Within LDA on rescaled PBEsol geometries, the {100}-microfaceted close-packed step (A step) on the (111) surface of iridium [Fm-3m, cubic] (unreconstructed, one layer high, from the vicinal (335) surface with terraces 8.6 Å wide) (remark: the same calculation in r2SCAN+rVV10 missed its lab check) is found to have an energy to form one repeat length of step edge of 741 meV and a step formation energy β per unit length of 273.8 meV/Å. The A step (close-packed, with a square microfacet) on the N-ended (111) surface of TiN [Fm-3m] (unreconstructed, one layer high, from the vicinal (113) surface with terraces 4.3 Å wide, lowest-energy edge termination in PBEsol at midway chemical potentials, whose least coordinated atom is N with 3 neighbours, with 0.33 fewer N atoms per period than the crystal and its terraces would have) was studied in r2SCAN+rVV10 on rescaled PBEsol geometries (remark: this method missed its lab check; the unreconstructed terrace may be unstable against steps), where its E_step per period (μ halfway between the pure-element limits) equals -400 meV, its step energy per unit length at chemical potentials midway between the pure-element limits equals -133.7 meV/Å, its step formation energy per period in the Ti-rich limit (μ_Ti of pure Ti) equals -1082 meV and its step formation energy per period in the N-rich limit (μ_N of pure N) equals 281 meV. Within r2SCAN+rVV10 on rescaled PBEsol geometries, the step along [011] on the (100) surface of Al [Fm-3m] (unreconstructed, one layer high, from the vicinal (3 -1 1) surface with terraces 4.3 Å wide) (remark: this method missed its lab check; not converged with the slab's thickness or the k-mesh) is found to have an energy to form one repeat length of step edge of 137 meV and a step formation energy β per unit length of 48.8 meV/Å. Within r2SCAN+rVV10 on rescaled PBEsol geometries, the {100}-microfaceted close-packed step (A step) on the (111) surface of cobalt disilicide (fluorite structure, unreconstructed, terrace ending in a whole Si-Co-Si layer, one layer high, from the vicinal (112) surface with terraces 8.7 Å wide, second lowest-energy edge termination in PBEsol at midway chemical potentials, whose least coordinated atom is Si with 5 neighbours, stoichiometric) (remark: this method missed its lab check) is found to have an energy to form one repeat length of step edge of 1217 meV and a step formation energy β per unit length of 324.3 meV/Å. Within RPBE on rescaled PBEsol geometries, the [1-10] step on the (110) surface of nickel monoaluminide [Pm-3m, cubic] (unreconstructed, one layer high, from the vicinal (5 5 -1) surface with terraces 14.3 Å wide, second lowest-energy edge termination in PBEsol at midway chemical potentials, whose least coordinated atom is Ni with 7 neighbours, with 0.5 fewer Al atoms per period than the crystal and its terraces would have) (remark: the same calculation in r2SCAN+rVV10 missed its lab check) is found to have an E_step per period (μ halfway between the pure-element limits) of 697 meV, a step energy per unit length at chemical potentials midway between the pure-element limits of 169.0 meV/Å, a step formation energy per period in the Ni-rich limit (μ_Ni of pure Ni) of 375 meV and a step formation energy per period in the Al-rich limit (μ_Al of pure Al) of 1019 meV. The [1-11] step on the (110) surface of ruthenium aluminide [Pm-3m, cubic] (unreconstructed, one layer high, from the vicinal (5 4 -1) surface with terraces 10.9 Å wide) was studied in GGA-PBEsol (remark: the same calculation in r2SCAN+rVV10 missed its lab check), where its energy to form one repeat length of step edge equals 818 meV and its step formation energy β per unit length equals 158.6 meV/Å. Within RPBE on rescaled PBEsol geometries, the [-12-10] step on the (10-10) surface of ruthenium [P63/mmc, hexagonal] (unreconstructed, terrace ending in a close pair of planes, one layer high, from the vicinal (30-31) surface with terraces 12.7 Å wide, second lowest-energy edge termination in PBEsol, whose least coordinated atom is Ru with 6 neighbours) (remark: the same calculation in r2SCAN+rVV10 missed its lab check) is found to have an energy to form one repeat length of step edge of 597 meV and a step formation energy β per unit length of 218.7 meV/Å. The [1-11] step on the (110) surface of tungsten [Im-3m, cubic] (unreconstructed, one layer high, from the vicinal (4 3 -1) surface with terraces 9.0 Å wide) was studied in LDA on rescaled PBEsol geometries (remark: the same calculation in r2SCAN+rVV10 missed its lab check), where its energy to form one repeat length of step edge equals 548 meV and its step formation energy β per unit length equals 201.2 meV/Å. B-steps, running along a close-packed direction with triangular microfacets, on the (111) surface of nickel disilicide (fluorite structure, unreconstructed, terrace ending in a whole Si-Ni-Si layer, one layer high, from the vicinal (221) surface with terraces 11.0 Å wide, lowest-energy edge termination in PBEsol at midway chemical potentials, whose least coordinated atom is Ni with 6 neighbours, stoichiometric) was studied in GGA-PBEsol (remark: the same calculation in r2SCAN+rVV10 missed its lab check), where its energy to form one repeat length of step edge equals 371 meV and its step formation energy β per unit length equals 97.2 meV/Å. The [1-10] step on the (110) surface of copper [Fm-3m, cubic] (unreconstructed, one layer high, from the vicinal (5 5 -1) surface with terraces 8.9 Å wide) was studied in GGA-PBEsol (remark: the same calculation in r2SCAN+rVV10 missed its lab check), where its energy to form one repeat length of step edge equals 7 meV and its step formation energy β per unit length equals 2.7 meV/Å. Within RPBE on rescaled PBEsol geometries, the open step along [11-2] on the (111) surface of Rh [Fm-3m] (unreconstructed, one layer high, from the vicinal (132) surface with terraces 5.3 Å wide) (remark: the same calculation in r2SCAN+rVV10 missed its lab check) is found to have an energy to form one repeat length of step edge of 884 meV and a step formation energy β per unit length of 187.6 meV/Å. The [1-10] step on the (110) surface of molybdenum disilicide (C11b structure, unreconstructed, one layer high, from the vicinal (1 1 -1) surface with terraces 7.8 Å wide, second lowest-energy edge termination in PBEsol at midway chemical potentials, whose least coordinated atom is Si with 5 neighbours, stoichiometric) was studied in GGA-PBEsol (remark: the same calculation in r2SCAN+rVV10 missed its lab check), where its energy to form one repeat length of step edge equals 751 meV and its step formation energy β per unit length equals 166.4 meV/Å.